DFT results

ordered Ta0.5Nb0.5SiC2 in P3m1, no. 156, m/n superlattice, m = 2, n = 2 by DFT-PBEsol → density 6.461 g/cm³, mean distance to the nearest neighbour 1.954 Å, lattice constant a 3.185 Å, lattice constant c 22.12 Å, mean distance from Nb to its 4 nearest neighbours 2.074 Å, mean distance from Ta to its 4 nearest neighbours 2.067 Å
MgZnSn2O6 in Pm, 1 + 1 superlattice by rigid-ion Morse (force field) (remark: doubtful: it relaxed to a cell whose proportions differ from the given one's by over 8%) → shear modulus (Hill average) 51.75 GPa, Young's modulus (Hill average) 137.4 GPa, Poisson's ratio (Hill average) 0.327, longitudinal speed of sound in a polycrystal 5.881 km/s, transverse speed of sound in a polycrystal 2.979 km/s, elastic Debye temperature 433.7 K
Bi2Se3 (bismuth selenide), two-dimensional structure, bilayer, 0° twist, Se atop Bi by DFT-HSE06 → theoretical band gap 1.06 eV
NbWAl10 intermetallic in P321, no. 150, m/n superlattice, m = 2, n = 2 by PET-MAD-S 1.6 (machine-learned potential) → bulk modulus 112 GPa
In2Al2PNSb2 in P3m1, 1 + 1 superlattice by MACE-MPA-0 (machine-learned potential) → shear modulus (Hill average) 21.22 GPa, Young's modulus (Hill average) 56.91 GPa, elastic constant C11 86.16 GPa, elastic constant C12 48.33 GPa, elastic constant C13 39.71 GPa, elastic constant C33 111.0 GPa
NbWRe2P4 in Pmm2, 2 + 2 superlattice by DFT-PBEsol → mean distance from Nb to its 6 nearest neighbours 2.467 Å
ordered K0.25Na0.25Li0.5Cl0.5I0.5 in R3m, no. 160, m/n superlattice, m = 1, n = 1 by r2SCAN+D3(BJ) → hole mass (harmonic mean over directions) 0.843 m_e
CGePb2 in R3m, no. 160 by DFT-r2SCAN → density of states within about 0.4 eV of the Fermi level 0.244 states/eV per atom
Cd4S3Se3Zn2 in Pm, no. 6, m/n superlattice, m = 1, n = 1 by PET-OMAD-S (machine-learned potential) → volume 24.5 Å³/atom
Pd2SnPtTe4 (palladium tin platinum telluride) in P-1, no. 2, m/n superlattice, m = 2, n = 2 by PET-OMAD-S (machine-learned potential) → shear modulus (Hill average) 17.47 GPa, Young's modulus (Hill average) 47.60 GPa
WS2 (tungsten sulfide), two-dimensional structure, parallel-stacked bilayer, S on top of S by rev-vdW-DF2 → lattice constant a 3.169 Å, mean distance to the nearest neighbour 2.416 Å, height between the outermost atoms 9.975 Å, spacing of the two layers' centres 6.819 Å
Li2CuGe in F-43m by DFT-PBE → volume 13.3 Å³/atom
MoSeTe, two-dimensional structure, bilayer, 180° twist, Te on top of Se by PBE+D3(BJ) → lattice constant a 3.383 Å, mean distance to the nearest neighbour 2.595 Å, height between the outermost atoms 10.74 Å, spacing of the two layers' centres 7.248 Å
PdPtAu2 intermetallic in P-6m2, no. 187, m/n superlattice, m = 1, n = 1 by PET-OMat-S (machine-learned potential) → volume 16.7 Å³/atom
cubic LaO3Ti by vdW-DF-cx → density of states within about 0.4 eV of the Fermi level 0.443 states/eV per atom
ordered Al0.5Ga0.5As in P3m1, no. 156, m/n superlattice, m = 3, n = 3 by GFN1-xTB (tight binding) → bulk modulus 61 GPa
AlInN4ScY in Pm, no. 6, m/n superlattice, m = 2, n = 2 by MACE-MPA-0 (machine-learned potential) → energy of formation -1.05 eV/atom
CoPd intermetallic in P-6m2, no. 187, m/n superlattice, m = 3, n = 3 by DFT-PBEsol → theoretical band gap 0.00 eV; vs observed: Pd0.5Co0.5 (alloy): band gap 0 eV (metallic, no gap)
Fe2PtB3 (iron platinum boride) in Cmcm, no. 63 by MACE-MPA-0 (machine-learned potential) (remark: not the ground state; doubtful: it relaxed to a cell whose proportions differ from the given one's by over 8%) → volume 9.0 Å³/atom
HfZrCr2C2N2 in P3m1, 1 + 1 superlattice by MACE-MPA-0 (machine-learned potential) (remark: not the ground state) → volume 10.5 Å³/atom
MoSTe, two-dimensional structure, bilayer, 180° twist, S on top of Te by DFT (LDA) → theoretical band gap 0.00 eV
CsLuS2 in R-3m by DFT-PBEsol → energy of formation -1.86 eV/atom
Ta2CuAgS4 (tantalum copper silver sulfide) in P3m1, no. 156, m/n superlattice, m = 1, n = 1 by DFT-PBE → energy of formation -0.74 eV/atom
SeTeTi, two-dimensional structure, parallel-stacked bilayer, Se on top of Se by PBE+D3(BJ) (remark: doubtful) → work function 4.74 eV